GaB2P3 (Cmc21), biaxial ε∥ = +2.4%, (100) plane | GGA-PBE | strain energy Es: 15.71 meV atom⁻¹ | mean in-plane stress (negative in compression): 7.035 GPa
sodium iron arsenide (NaFeAs) (P4/nmm), biaxial ε∥ = -1.2%, (001) plane | optB88-vdW | density of states within about 0.2 eV of the Fermi energy: 0.562 states/eV per atom | strain energy Es: 1.484 meV atom⁻¹ | mean in-plane stress (negative in compression): -1.601 GPa
CaZn2P2 (P-3m1), on the lattice of CaZn2As2 | GGA-PBEsol | avg. NN distance rNN: 2.588 Å | ⟨dNN⟩ (P site, 4-fold coordination): 2.497 Å
YSc2Al3N6 (Cm) | MACE-MPA-0 (machine-learned potential) (remark: without LO-TO splitting) | top zone-centre optical mode: 649 1/cm
SnSSe (P63mc), +0.75% biaxial strain in the (0001) plane | PBE0@PBE | calculated minimum vertical band gap: 2.293 eV
Ge8Se3Te5 (Cm) | LDA | electron band mass: 0.31 m_e
ScSnSe2I (I-4m2) | HSEsol | calculated band gap: 0.86 eV
Cd4SnSeTe4 (R3m) | GGA-PBEsol | V/N: 26.8 Å³ per atom